{"formula": "cubic K2SiF6", "sg": "Fm-3m", "case": "Cs substituting for K, 1 in 8", "xc": "r²SCAN", "substitution energy E_sub [eV]": 0.23}
{"formula": "trigonal SnGeSSe3", "sg": "P3m1", "case": "P_{Se} (site 3 of 3), substituted fraction x = 1/12", "xc": "r²SCAN+D3(BJ)", "substitution energy E_sub [eV]": 1.65}
{"formula": "rhombohedral Ga5AlAs3Sb3", "sg": "R3", "case": "Pb_{Ga} (site 3 of 3), substituted fraction x = 1/10", "xc": "GGA-PBE", "remark": "doubtful: it includes the strain energy of another functional's geometry", "substitution energy E_sub [eV]": 1.43}
{"formula": "Nb2W2S5Se3", "sg": "P3m1", "case": "Bi substituting for S (site 1 of 5), 1 in 15", "xc": "PBE+D3(BJ)", "substitution energy E_sub [eV]": 1.85}
{"formula": "trigonal TaSiC2", "sg": "P3m1", "case": "P_{C} (site 5 of 6), substituted fraction x = 1/18", "xc": "GGA-PBE", "remark": "doubtful: it includes the strain energy of another functional's geometry", "substitution energy E_sub [eV]": 0.32}
{"formula": "C15 TiCo2", "case": "Pd_{Co}, substituted fraction x = 1/16", "xc": "LDA", "remark": "doubtful: it includes the strain energy of another functional's geometry", "substitution energy E_sub [eV]": 0.59}
{"formula": "2H-WSe2", "sg": "P63/mmc", "case": "As_{Se}, 1-in-16 doping, with +4.5% equibiaxial strain parallel to (0001)", "xc": "GGA-PBE", "remark": "doubtful: it includes the strain energy of another functional's geometry", "substitution energy E_sub [eV]": 1.48}
{"formula": "monoclinic HfTa4C5", "sg": "C2/m", "case": "B_{C} (next to 6 Ta), substituted fraction x = 1/15", "xc": "GGA-PBEsol", "substitution energy E_sub [eV]": 0.01}
{"formula": "triclinic In6P5As", "sg": "P1", "case": "Se_{P} (site 4 of 5), substituted fraction x = 1/10", "xc": "GGA-PBEsol", "remark": "doubtful: it includes the strain energy of another functional's geometry", "substitution energy E_sub [eV]": 0.01}
{"formula": "trigonal ordered Ge0.375Si0.625", "sg": "P3m1", "case": "P_{Si} (site 1 of 5), 1-in-20 doping, with -3% equibiaxial strain parallel to (0001)", "xc": "r²SCAN", "remark": "doubtful: it includes the strain energy of another functional's geometry", "substitution energy E_sub [eV]": 0.38}
{"formula": "pyrite-type HAlO2", "case": "F_{O}, substituted fraction x = 1/16", "xc": "r²SCAN", "substitution energy E_sub [eV]": 3.22}
{"formula": "hexagonal ordered W0.75Mo0.25S2", "sg": "P-6m2", "case": "Cl_{S} (site 2 of 4), substituted fraction x = 1/24", "xc": "MACE-MPA-0+D3(BJ) (machine-learned potential)", "substitution energy E_sub [eV]": 0.58}
{"formula": "rhombohedral InGaPAs", "sg": "R3m", "case": "Zn_{Ga}, substituted fraction x = 1/7", "xc": "PET-OMAD-S (machine-learned potential)", "substitution energy E_sub [eV]": 0.38}
{"formula": "orthorhombic Al3P2As", "sg": "Imm2", "case": "Sn_{Al} (next to 2 As and 2 P), substituted fraction x = 1/15", "xc": "BLYP", "remark": "doubtful: it includes the strain energy of another functional's geometry", "substitution energy E_sub [eV]": 2.88}
{"formula": "ThSc3As4", "sg": "Pm-3m", "case": "Sr substituting for Th, 1 in 4", "xc": "PET-OMat-S (machine-learned potential)", "substitution energy E_sub [eV]": 0.99}
{"formula": "PtSeTe", "sg": "P3m1", "case": "Cl substituting for Te, 1 in 9", "xc": "PET-MAD-S 1.6 (machine-learned potential)", "remark": "doubtful: it includes the strain energy of another functional's geometry", "substitution energy E_sub [eV]": 0.33}
{"formula": "trigonal WMoSe2Te2", "sg": "P3m1", "case": "Bi_{Se} (site 1 of 4), substituted fraction x = 1/16", "xc": "rVV10", "substitution energy E_sub [eV]": 2.17}
{"formula": "cubic Au", "sg": "Im-3m", "case": "Ta_{Au}, substituted fraction x = 1/32", "xc": "GGA-PBEsol", "substitution energy E_sub [eV]": 0.08}
{"formula": "NbSnS2Se2", "sg": "P2/m", "case": "P substituting for S, 1 in 8", "xc": "GGA-PBE", "remark": "doubtful: it includes the strain energy of another functional's geometry", "substitution energy E_sub [eV]": 1.39}
{"formula": "orthorhombic HfGeO4", "sg": "Cmmm", "case": "In_{Ge}, substituted fraction x = 1/4", "xc": "AM05", "remark": "doubtful: it includes the strain energy of another functional's geometry", "substitution energy E_sub [eV]": 1.71}
{"formula": "4H-SnS2", "sg": "P63mc", "case": "Se_{S} (site 1 of 2), substituted fraction x = 1/16", "xc": "vdW-DF", "remark": "doubtful: it includes the strain energy of another functional's geometry", "substitution energy E_sub [eV]": 0.40}
{"formula": "2H-MoS2", "sg": "P63/mmc", "case": "P_{S}, 1-in-16 doping, with +1.5% equibiaxial strain parallel to (0001)", "xc": "LDA", "remark": "doubtful: it includes the strain energy of another functional's geometry", "substitution energy E_sub [eV]": 1.79}
{"formula": "Hf2TiVN4", "sg": "P2/m", "case": "Bi substituting for V, 1 in 4", "xc": "r²SCAN", "remark": "doubtful: it includes the strain energy of another functional's geometry", "substitution energy E_sub [eV]": 7.42}
{"formula": "trigonal YPdAl", "sg": "P31m", "case": "Co_{Pd} (9-fold site), substituted fraction x = 1/9", "xc": "GGA-PBEsol", "substitution energy E_sub [eV]": 1.47}